Computed values

4H-SiC, interstitial Ti atom, 4H polytype, charge +3, spin 1/2, about Cs symmetry, nucleus: C with 4 Si at 1.91 to 2.13 Å and 1 Ti at 1.96 Å, 1.96 Å from the atom with the most spin by PBEsol on HSE06 geometries (remark: a mean over unlike nuclei or directions) => ¹³C Fermi contact term a -3.95 MHz, dipolar ¹³C hyperfine coupling constant T (A∥ = a<sub>iso</sub> + 2T) -1.50 MHz, Voronoi atomic spin population ρ 0.032 electrons
cubic diamond (C), Ti on a lattice site, charge -1, spin 1/2, about D2d symmetry, nucleus: C with 4 C at 1.53 to 1.55 Å, 4.37 Å from the atom with the most spin, mean of 8 alike by r2SCAN on HSE06 geometries (remark: in a test radical the isotropic part was over 25% off the all-electron value) => ¹³C Fermi contact term a 4.45 MHz, dipolar ¹³C hyperfine coupling constant T (A∥ = a<sub>iso</sub> + 2T) 0.25 MHz